Computed values

Crystal  Symmetry  Method  Result
monoclinic RaHf(PO4)2  C2/m  r2SCAN  energy of formation -3.1 eV/atom
monoclinic CaLaFeCrO6  Pc  r²SCAN+U  electron density of states mass 12 m_e; effective density of conduction states at 300 K 1e+21 per cm³; distance to the next conduction band of its spin 0.00 eV; hole mass 4.7 m_e; hole density of states mass 5.7 m_e; effective density of valence states at 300 K 3.4e+20 per cm³
cubic Ti6IrHg  Pm-3  r2SCAN  mean Bader basin volume (Ti) 12.5 Å³; mean Bader basin volume (Ir) 29.1 Å³; mean Bader basin volume (Hg) 27.1 Å³
rhombohedral Rb3La3NpSe8  R-3m  r²SCAN+rVV10  field gradient Vzz (Rb) -3.99 ×10²¹ V/m²; field gradient's asymmetry (Rb) 0.19; quadrupole coupling size (Rb) 12.9 MHz; highest NQR line (Rb) 6.47 MHz; field gradient Vzz (La) 5.90 ×10²¹ V/m²; field gradient's asymmetry (La) 0.28